At the r²SCAN level, HfGe2 on InP(110) shows an interfacial energy per unit area (γ_int) of 0.553 J m⁻².